Calculated properties

We ran AM05 on the (110) surface of Pt4Au5 [I4/mmm] (18.1 Å film) (remark: doubtful: it includes the strain energy of another functional's geometry) and found that its surface formation energy is 2.09 J/m2.

When the Pt3V2(1 1 0) surface [#139] (thickness t = 3.8 Å) is calculated with r2SCAN+SOC (remark: doubtful: it includes the strain energy of another functional's geometry), the surface formation energy is 2.57 J/m2.

We ran DFT-LDA on the Zr4Mg5(1 1 0) surface [#139] (thickness t = 13.9 Å) (remark: doubtful: it includes the strain energy of another functional's geometry) and found that its surface formation energy is 1.98 J/m2.

When the PdCo4Sc5(1 1 0) surface [#123] (thickness t = 6.5 Å) is calculated with GGA-PBEsol, the surface formation energy is 1.80 J/m2.

When the (110) surface of pyrite-type MgTe2 [Pa-3] (12.4 Å film) is calculated with DFT-LDA (remark: doubtful: it includes the strain energy of another functional's geometry), the surface formation energy is 0.58 J/m2.

When the (110) surface of Cs2Rh2NiS4 [Fmmm] (5.1 Å film) is calculated with HSE06 hybrid DFT (remark: doubtful: it includes the strain energy of another functional's geometry), the surface formation energy is 0.69 J/m2.

We ran r2SCAN+D3(BJ) on the Sc4MgC2S(11-20) surface [#187] (thickness t = 5.0 Å) and found that its surface formation energy is 1.86 J/m2.

We ran GGA-PBEsol on the (100) surface of WTi3C4 [I4/mmm] (6.4 Å film) and found that its surface formation energy is 1.73 J/m2.

When the (0 0 1) facet of potassium manganese chloride (KMnCl3) [#11] (thickness t = 8.0 Å) is calculated with GGA-PBEsol (remark: not the ground state), the surface formation energy is 0.06 J/m2.

We ran DFT-LDA on the GaRuMg(1 1 0) surface [#107] (thickness t = 6.7 Å) (remark: doubtful: it includes the strain energy of another functional's geometry) and found that its surface formation energy is 1.69 J/m2.

When the Zn2CdMgSe4(0 1 0) surface [#8] (thickness t = 4.1 Å) is calculated with r2SCAN meta-GGA, the surface formation energy is 0.35 J/m2.

When the (110) surface of BeH2 [I-42d] (5.6 Å film) is calculated with r2SCAN meta-GGA, the surface formation energy is 0.96 J/m2.

When the Cu2PdPt(1 1 0) surface [#225] (thickness t = 6.3 Å) is calculated with PET-OMat-S (machine-learned potential), the surface formation energy is 1.51 J/m2.

When the AlCuCoRu(1 1 0) surface [#216] (thickness t = 8.2 Å) is calculated with HSE06 hybrid DFT (remark: doubtful: it includes the strain energy of another functional's geometry), the surface formation energy is 1.50 J/m2.

We ran r2SCAN meta-GGA on the HfKO3(0 0 1) surface [#15] (thickness t = 8.3 Å) and found that its surface formation energy is 1.04 J/m2.

When the (101) surface of Ti4Rh5Al [P4/mmm] (5.7 Å film) is calculated with HSE06 hybrid DFT (remark: doubtful: it includes the strain energy of another functional's geometry), the surface formation energy is 2.37 J/m2.